Calculated properties

[QSGW] cubic Pd3Sc2S6 (Im-3m): calculated band-gap energy = 3.0 eV
[r2SCAN+rVV10] triclinic TiSiOF6 (P1): calculated band-gap energy = 4.0 eV
[r2SCANh] trigonal Sc2IrO6 (P-31m): calculated band-gap energy = 0.9 eV
[r2SCAN+rVV10] orthorhombic V3Te2Se (Pmma): calculated band-gap energy = 0.7 eV
[DFT (r2SCAN)] rhombohedral MgSi2C2O (R3m): calculated band-gap energy = 3.2 eV
[hybrid DFT (HSE06)] cubic CaCr2Te4 (Fd-3m): calculated band-gap energy = 0.9 eV
[r2SCAN+U+rVV10] monoclinic W2MoO7 (P2/c): calculated band-gap energy = 0.9 eV
[GW (G0W0 from HSE06)] MgGaNOF6 (Ima2): calculated band-gap energy = 8.5 eV
[DFT (r2SCAN)] orthorhombic Ti2Pt3Ag (Pmc21): calculated band-gap energy = 0.0 eV
[DFT (r2SCAN)] Fe2SiO5 (I41/amd): calculated band-gap energy = 0.8 eV
[hybrid DFT (HSE06)] hexagonal MgBe3TiB3P3O18 (P-6c2): calculated band-gap energy = 4.5 eV
[DD-r2SCANH with spin-orbit coupling] monoclinic lutetium oxyfluoride: calculated band-gap energy = 8.1 eV
[DFT (r2SCAN)] Al2ZrN3 (Immm): calculated band-gap energy = 0.0 eV
[r2SCAN+rVV10] monoclinic (O2)Al2F8 (P21): calculated band-gap energy = 1.6 eV
[r2SCAN+U] orthorhombic CuPtO2 (Pmna): calculated band-gap energy = 0.9 eV
[r2SCAN+U] monoclinic ZnFeO2 (Cm): calculated band-gap energy = 0.1 eV
[hybrid DFT (HSE06)] alpha-AgVO3 (C2/c): calculated band-gap energy = 3.2 eV
[hybrid DFT (HSE06)] orthorhombic K2BC3N3 (Fdd2): calculated band-gap energy = 3.4 eV
[r2SCAN+rVV10] KNiC13NF4 (P1): calculated band-gap energy = 0.0 eV
[DFT (r2SCAN)] monoclinic AgAs15O40 (C2): calculated band-gap energy = 0.9 eV
[DFT (r2SCAN)] TiPd3Si3 (Cmc21): calculated band-gap energy = 0.0 eV
[hybrid DFT (HSE06)] monoclinic Fe2O(PO4) (C2/c): calculated band-gap energy = 0.8 eV
[DFT (r2SCAN)] hexagonal Mn3C2N (P-6m2): calculated band-gap energy = 0.0 eV
[DFT (r2SCAN)] tetragonal dicalcium hexaborate (P4bm): calculated band-gap energy = 7.2 eV